Simulation summary

Crystal & System & Method & r_H–C (forming bond) [Å] & Mayer bond order (MBO) of the H–C bond being formed \\
\hline
transition state of the gas-phase protolysis WH2Cp2 + CH3CH2OH → WH2(CH3CH2O)Cp + CpH & singlet-state reaction & ωB97X-D3(BJ) & 1.35 & 0.53 \\
transition state of the gas-phase protolysis MnCp2 + CH3CH2OH → Mn(CH3CH2O)Cp + CpH & sextet path & ωB97X-D3(BJ) & 1.30 & 0.57 \\